1. Y3As2 [R-3m]: GGA-PBEsol elastic constant C33 106.2 GPa, elastic constant C44 17.20 GPa, Poisson's ratio (Hill average) 0.317, longitudinal speed of sound in a polycrystal 4.213 km/s, transverse speed of sound in a polycrystal 2.181 km/s, elastic Debye temperature 242.6 K